Calculated properties

Q: What does r²SCAN+rVV10 and r²SCAN give for Bi2Hg3S2Cl8 [C2/m, No. 12]?
A: The electron polaron mass is 5.8 m_e.